[r2SCAN+rVV10] TcBr3 (space group Pmmn): theoretical E_P at the smallest direct gap = 0.01 eV
[DFT (r2SCAN)] Tl2BeSiS4 (space group C2): theoretical E_P at the smallest direct gap = 0.91 eV
[DFT (r2SCAN)] alpha-Hg2MoO4: theoretical E_P at the smallest direct gap = 1.99 eV
[DFT (r2SCAN)] GaAlN2 (space group Pmc21), gap: HSE06, wavelength: 589, thickness: 500: theoretical E_P at the smallest direct gap = 8.27 eV
[r2SCAN+rVV10] cristobalite-like GeSe2 (space group I-42d), gap: HSE06, wavelength: 589, thickness: 500: theoretical E_P at the smallest direct gap = 2.70 eV
[DFT (r2SCAN)] NaMgGeTe3 (space group P-31m), gap: HSE06, wavelength: 248, thickness: 500: theoretical E_P at the smallest direct gap = 0.00 eV
[DFT (r2SCAN)] Cu2CdSiTe2Se2 (space group Fmm2): theoretical E_P at the smallest direct gap = 1.08 eV
[DFT (r2SCAN)] K3LiCuSiAs3 (space group P21/m): theoretical E_P at the smallest direct gap = 0.00 eV
[r2SCAN+U] NaLa2FeO6 (space group P21/c): theoretical E_P at the smallest direct gap = 0.06 eV, theoretical absorption onset relative to the band gap = 0.17 eV, birefringence Δn at 589 nm = 0.141, 589 nm refractive index = 3.32
[DFT (r2SCAN)] GaAl2Sb3 (space group Cc): theoretical E_P at the smallest direct gap = 0.00 eV
[DFT (r2SCAN)] ZnSnO2 (space group P21/c): theoretical E_P at the smallest direct gap = 3.17 eV
[DFT (r2SCAN)] HfTiSn2O6 (space group R3): theoretical E_P at the smallest direct gap = 0.60 eV
[DFT (r2SCAN)] SiAs5 (space group P2/m), gap: HSE06, wavelength: 589, thickness: 500: theoretical E_P at the smallest direct gap = 0.58 eV
[DFT (r2SCAN)] Sr2LaNbN4 (space group P-421c): theoretical E_P at the smallest direct gap = 0.16 eV
[r2SCAN+rVV10] Cs8Cd9Te15 (space group Cm), gap: HSE06, wavelength: 589, thickness: 500: theoretical E_P at the smallest direct gap = 0.35 eV
[DFT (r2SCAN)] Ba3InP3 (space group Cmce), gap: G0W0, wavelength: 589, thickness: 50: theoretical E_P at the smallest direct gap = 0.00 eV
[r2SCAN+U] Fe2CrVO6 (space group R3): theoretical E_P at the smallest direct gap = 0.02 eV, theoretical absorption onset relative to the band gap = 0.08 eV, birefringence Δn at 589 nm = 0.013, 589 nm refractive index = 2.75
[r2SCAN+U] TiNb6V4O14 (space group C2/c), gap: HSE06, wavelength: 589, thickness: 500: theoretical E_P at the smallest direct gap = 0.75 eV
[DFT (r2SCAN)] GaAl3Te6 (space group Pm), gap: HSE06, wavelength: 589, thickness: 500: theoretical E_P at the smallest direct gap = 0.06 eV
[r2SCAN+U] TiNbO4 (space group I41md), gap: HSE06, wavelength: 589, thickness: 500: theoretical E_P at the smallest direct gap = 0.01 eV
[DFT (r2SCAN)] LaInW2O8 (space group I-4): theoretical E_P at the smallest direct gap = 0.10 eV
[r2SCAN+rVV10] K2Te3 (space group Pnma): theoretical E_P at the smallest direct gap = 0.00 eV
[r2SCAN+rVV10] In4Te7Se3 (space group Pm), gap: HSE06, wavelength: 1310, thickness: 500: theoretical E_P at the smallest direct gap = 0.85 eV
[r2SCAN+rVV10] InSbO4 (space group Cmmm): theoretical E_P at the smallest direct gap = 0.00 eV
[DFT (r2SCAN)] RbInBr2 (space group Pnma): theoretical E_P at the smallest direct gap = 0.00 eV
[DFT (r2SCAN)] Ga2Se3 (space group Cmc21): theoretical E_P at the smallest direct gap = 0.16 eV
[DFT (r2SCAN)] Ga6Se5S4 (space group Pmmn): theoretical E_P at the smallest direct gap = 0.18 eV
[r2SCAN+U] WMoO4 (space group Cmmm): theoretical E_P at the smallest direct gap = 0.00 eV, theoretical absorption onset relative to the band gap = 1.05 eV, birefringence Δn at 589 nm = 1.018, 589 nm refractive index = 3.05
[DFT (r2SCAN)] Hf7ZrO16 (space group P1): theoretical E_P at the smallest direct gap = 0.00 eV
[r2SCAN+U] Li2FeRhO4 (space group Imma), gap: HSE06, wavelength: 193, thickness: 500: theoretical E_P at the smallest direct gap = 0.05 eV
[DFT (r2SCAN)] BaThInP3 (space group Cmcm): theoretical E_P at the smallest direct gap = 0.09 eV
[r2SCAN+U] GdNiO3 (space group Pnma), gap: HSE06, wavelength: 633, thickness: 200: theoretical E_P at the smallest direct gap = 0.87 eV